Compound & Symmetry & Functional & Remark & Average volume per atom [A^3/atom] \\
\hline
SrSe2 & C2/c & GGA-PBEsol & - & 28.0 \\
lanthanum thorium platinum silicide (LaThPt₄Si₄) & No. 65 & MS0 & doubtful: it relaxed to a cell whose proportions differ from the given one's by over 8% & 17.7 \\
ordered Sn₀.₇₅Si₀.₂₅O₂ & No. 71 & r²SCAN & - & 11.0 \\
Sc2PdAu & P4/mmm & r2SCAN+SOC & - & 18.6 \\
tungsten vanadium rhenium sulfide (W₂VReS₈) & No. 44 & r2SCAN+D3(BJ) & - & 17.6 \\
rubidium cadmium iridium chloride (RbCdIrCl₆) & No. 149 & MACE-MPA-0+D3(BJ) (machine-learned potential) & - & 29.5 \\
La₃GeS₂ & No. 71 & MACE-MPA-0 (machine-learned potential) & - & 27.3 \\
hafnium antimonide (Hf₅Sb₄) & No. 87 & r²SCAN & - & 25.2 \\
intermetallic Cu₁₂Al₃Sn & No. 187 & r²SCAN & - & 12.6 \\
Ge₄Sn₂SeTe₅ & No. 8 & r²SCAN & - & 28.9 \\
cesium rubidium magnesium arsenide (CsRb₂Mg₁₂As₉) & No. 65 & HSE & - & 26.5 \\
lead tin sulfide (Pb₅SnS₆) & No. 10 & GGA-PBEsol & - & 25.3 \\
intermetallic Ca₃Mg₄Sc & No. 123 & r²SCAN & - & 29.1 \\
Ba₂CaSeO₆ & No. 225 & HSE & - & 13.7 \\
zirconium tungsten silicide (Zr₂WSi₂) & No. 127 & r²SCAN & - & 17.0 \\
Sb₂TaVO₈ & No. 8 & MACE-MPA-0 (machine-learned potential) & - & 13.7 \\